DFT results

According to BEEF-vdW, cubic SnCuAuMg (F-43m, No. 216) has a formation energy from the elements of -0.14 eV per atom.